Within GGA-PBEsol, a neutral Ru vacancy in Al₃RhRu₂ (P4/mmm, #123) (24-atom cell, from the pure elements) is found to have a formation energy of 1.42 eV.

A neutral Al vacancy in Al₃Ag₄ (R3, #146) (28-atom cell, Ag-rich) was studied in HSE (remark: doubtful: it includes the strain energy of another functional's geometry), where its formation energy equals 0.21 eV.

Within GGA-PBEsol, a neutral Co vacancy (site 4 of 4) in Pt₂Co₄TaTi (Pmm2, #25) (32-atom cell, from the pure elements) is found to have a formation energy of 1.69 eV.

A neutral O vacancy (next to 2 Ga and 2 V) in Ga₂VO₄ (Imma, #74) (28-atom cell, from the pure elements) was studied in HSE (remark: doubtful: it includes the strain energy of another functional's geometry), where its formation energy equals 4.52 eV.

A neutral interstitial F atom in Al₄GaN₅ (Cm, #8) (50-atom cell, from the pure elements) was studied in HSE (remark: doubtful: it includes the strain energy of another functional's geometry), where its formation energy equals 2.02 eV.

A neutral Al vacancy (14-fold site) in Al₂CuNiRu₂ (P4mm, #99) (24-atom cell, from the pure elements) was studied in BEEF-vdW (remark: doubtful: it includes the strain energy of another functional's geometry), where its formation energy equals 3.45 eV.

Within PET-OMAD-S (machine-learned potential), a neutral Mo vacancy in a sheet of MoNbSe₄ (36-atom cell, from the pure elements) is found to have a formation energy of 5.20 eV.

A neutral N vacancy (next to 2 Ge and 2 Si) in SnGe₂Si₃N₈ (Imm2, #44) (28-atom cell, from the pure elements) was studied in r²SCAN, where its formation energy equals 4.23 eV.

A neutral Sn vacancy (site 4 of 5) in Sn₅Mg₃O₈ (Pm, #6) (32-atom cell, from the pure elements) was studied in PBEsol+D3(BJ) (remark: doubtful: it includes the strain energy of another functional's geometry), where its formation energy equals 2.57 eV.

A neutral Pd-on-Ag antisite in Pd6AuAg (P4/mmm) (32-atom cell, from the pure elements) was studied in r²SCAN, where its formation energy equals 0.21 eV.

A neutral Pd vacancy in Sn₂PdPt₃La₂ (P3m1, #156) (32-atom cell, from the pure elements) was studied in GGA-PBEsol, where its formation energy equals 0.99 eV.

A neutral Zr antisite on the Ge site in Zr₅Ge₃N (P6₃/mcm, #193) (36-atom cell, from the pure elements) was studied in r²SCAN+SOC (remark: doubtful: it includes the strain energy of another functional's geometry), where its formation energy equals 3.72 eV.

Within N12, a neutral H interstitial in Sn8Si7C (Cm) (48-atom cell, from the pure elements) (remark: doubtful: it includes the strain energy of another functional's geometry) is found to have a formation energy of 0.83 eV.

Within PET-OMAD-S (machine-learned potential), a neutral Ta antisite on the Mo site (site 3 of 3) in Mo₃TaS₇Te (P3m1, #156) (36-atom cell, from the pure elements) (remark: doubtful: it includes the strain energy of another functional's geometry) is found to have a formation energy of -0.86 eV.

A neutral Si vacancy (site 6 of 8) in Ni₃Pt₅Si₈ (Pm, #6) (32-atom cell, from the pure elements) was studied in vdW-DF3-opt2 (remark: doubtful: it includes the strain energy of another functional's geometry), where its formation energy equals 0.93 eV.

A neutral interstitial N atom in monoclinic V₆C₅ (C2/m, #12) (33-atom cell, V-rich) was studied in GGA-PBEsol, where its formation energy equals -0.33 eV.